With r2SCAN, we obtain for an O atom (bonded to 1 In, 1 Ga and 1 Zn; 2.71 Å from the defect) at interstitial H (charge -1; as H on metal; nearest metals Ga at 1.6 Å, Ga at 2.0 Å, Ga at 2.8 Å, Zn at 3.3 Å and In at 3.4 Å) in a-InGaZnO4 at a low density of 4.75 g/cm³ (remark: not checked against measurements; a learned potential made the glass; usually not the lowest form at this charge; without the cell's charged background, about 0.2 eV higher per unit of positive charge; with the core hole its sign may differ) an O 1s BE shift (initial state only) vs. mean O BE of the defect-free film of -0.03 eV and an initial-state O 1s core-level binding energy shift relative to the same atom in the defect-free structure of -0.13 eV.